titanium disilicide (TiSi2) (Fddd), free-standing (001) slab, 1.07 nm thick,, slab of 5 atomic planes plus an ordered array of 5.1 oxygen adatoms per nm² on the upper face, indexed with a shortest and c longest by DFT-r2SCAN => DOS(EF) normalised by the number of atoms in the conductor 0.425 states/(eV atom)
tetragonal P42/nmc HfO2 with Ce substituting 6.25% of the cations, Hf30Ce2O64 SQS supercell, one configuration, matched to the polar phase's (111) plane at -1% biaxial strain, own lowest-energy orientation by r2SCAN+rVV10 (remark: the tetragonal cell is distorted, and is tetragonal only on average) => mean qB(Ce) 2.42 e, mean qB(Hf) 2.72 e, mean qB(O) -1.35 e
InGaZnO4 in the amorphous state, Ga atom (bonded to 4 O; 3.77 Å from the defect) at an O vacancy (charge +2; the missing O was bonded to 3 In and 1 Zn; nearest metals In at 2.2 Å, In at 2.4 Å, Zn at 2.5 Å, In at 2.5 Å and Zn at 3.1 Å) by LAK on r2SCAN geometries (remark: such values missed their lab check; a learned potential made the glass) => ⁷¹Ga NMR quadrupolar coupling parameter C_Q -17.4 MHz
TaNi2Te3 (P21/m), r2SCAN structure, axes b < a < c by PBEsol + Boltzmann transport with a constant mean free path (remark: not checked against measurements; without dispersion, so weakly bound layers or chains may lie too far apart) => three-axis-averaged transverse orbital Δρ/ρ(0) at Bℓ = 100 T nm (ℓ the mean free path) 3.2 %, three-axis-averaged transverse orbital Δρ/ρ(0) at Bℓ = 1000 T nm (ℓ the mean free path) 85 %, longitudinal Lorentz-force magnetoresistance Δρ/ρ0 (three-axis mean, B × mean free path = 100 T nm) 1.9 %, longitudinal Lorentz-force magnetoresistance Δρ/ρ0 (three-axis mean, B × mean free path = 1000 T nm) 41 %
α-gallium nitride, Ni at an interstitial site, charge +1, spin 1/2, about Cs symmetry, nucleus: Ga with 4 N at 1.90 to 2.10 Å and 1 Ni at 2.31 Å, 2.31 Å from the atom with the most spin, mean of 2 alike by DFT-HSE06 => Voronoi spin population of the atom -0.002 electrons, net s-electron spin within the atom's projector augmented-wave sphere -0.002 electrons, p-orbital spin population in the atom's PAW sphere -0.002 electrons, d-projected spin magnetization within the atom's PAW sphere 0.002 electrons
diamond-cubic Ge (Fd-3m), vanadium (V, which isn't a vacancy) on Ge's site by DFT-r2SCAN => number of unpaired electrons in the -1 charge state 2, local magnetic moment on the V atom in charge state -1, within its PAW sphere 1.96 μ_B
Co(0001) with adsorbed CH3C(CH2)NH2 by RPBE//rev-vdW-DF2 (remark: the same calculation in rev-vdW-DF2 missed its lab check) => binding energy to the surface (negative if bound) -0.12 eV, formation energy E_f with respect to gaseous CH4, NH3 and H2 3.52 eV
the reaction SiFN(CH3)2* → SiN(CH3)2* + F* on Ni/Si-terminated NiSi(111) by harmonic transition-state theory on RPBE//rev-vdW-DF2 (remark: the surface itself rearranges) => log₁₀ of the forward rate constant kf (s⁻¹) at 200 °C 6.0, log₁₀ of the forward rate constant kf (s⁻¹) at 300 °C 7.3, log₁₀ of the forward rate constant kf (s⁻¹) at 400 °C 8.3
Cl-substituted SnO2 (P42/mnm, O-site dopant fraction x = 2.08%, N_Cl = 1.1×10²¹ cm⁻³), ordered neutral dopants, lattice constants fixed at pristine r2SCAN values, dopant site symmetry mm2, SOC neglected by HSE06 on r2SCAN geometries (remark: not checked against measurements; another form is close in energy, and other methods may prefer it) => cell volume times rms matrix element of the dopant potential between conduction states separated by 0.65 Å⁻¹ and lying 1.50 eV from the band edge 53 eV Å³
amorphous Ga2O3, reaction Ga-O + H2O → Ga-OH + H-O of one molecule with one Ga-O bond, at one 1.82 Å bond picked as typical, with the attacked Ga bonded to 4 O, and the leaving O to 3 Ga at angles of 119° and 133° to the bond by r2SCAN+rVV10 (remark: this method missed its lab check on reaction energies; a learned potential made the glass; other bonds change too; the search is unsure in glasses with a metal; the attacked bond doesn't fully break) => Gibbs free energy of reaction at 25 °C with each gas at 1 bar 0.22 eV, Gibbs free energy of reaction at 400 °C with each gas at 1 bar 0.86 eV, Gibbs free energy of reaction at 900 °C with each gas at 1 bar 1.68 eV
dissociation of adsorbed CH3C(C)CH2 into adsorbed CH3C(C)CH and H on Rh(111) by rev-vdW-DF2 (remark: this method missed its lab check) => forward barrier Ea,fwd, referenced to the adsorbed reactant 0.52 eV
a-SiO2 (4.1 OH/nm²), C atom (in a molecule with no bond to the surface; bonded to 3 H and Si; one of 2 alike) of intact adsorbed SiMe2(NMe2)2, surface coverage 0.69 nm⁻² by r2SCAN ΔSCF on r2SCAN+rVV10 geometries (remark: its lab check passed, but had no case like this; one small patch, and a learned potential made the glass; the surface is metastable, as it has a lower form) => C 1s BE (vs. E_vac of the adsorbate-free surface, one-point calibration to experiment) 290.31 eV
CH2NH2(ads) → CH2(ads) + NH2(ads) on Mo(321) by r2SCAN+rVV10//rev-vdW-DF2 (remark: not checked against measurements) => energy change of the surface reaction, each species adsorbed on its own -1.30 eV
clean Ru(0001) vs. methylated amorphous SiO2 as a proxy for SiOCH, with Si-CH3 and OH densities of 2.8 and 1.4 nm⁻², initial uptake of bis(ethylcyclopentadienyl)ruthenium after the inhibitor benzotriazole (100 Pa; a full layer wherever it stays), P_prec = 10 Pa by transition-state theory on optB88-vdW//r2SCAN+rVV10 (no better than guessing on published processes) (remark: r2SCAN+rVV10 missed its lab check on sticking probabilities; first steps on ideal surfaces, not a film's selectivity; one patch of a glass that a learned potential made; the slab may have a lower form; this approach missed its lab check on selectivity; uptake on Ru(0001) may be too high; uptake on SiOCH may be too high) => log10(R_Ru(0001)/R_SiOCH) for uptake at 250 °C 14.7, log10(R_Ru(0001)/R_SiOCH) for uptake at 350 °C 12.2
tantalum phosphide (TaP) (I41md), free-standing (112) slab, 0.65 nm thick,, thickness: 6 atomic layers, surfaces: nonequivalent, top termination: Ta by DFT-r2SCAN (remark: magnetic here, unlike the bulk, perhaps spuriously; functionals differ widely on its moments) => maximum atomic magnetic moment 0.59 μ_B, lowest site magnetic moment (largest moment taken as positive) -0.02 μ_B, Σμ_i over all atoms in the 12-atom cell 2.10 μ_B
I/Al(110) with 4.4 I atoms nm⁻² adsorbed on the originally clean surface, reaction I(g) → I(surface), simulation cell with a 0.90 nm² cross-section parallel to the surface by r2SCAN+rVV10 (remark: this method missed its lab check) => integral reaction energy at this coverage, averaged from zero coverage -2.80 eV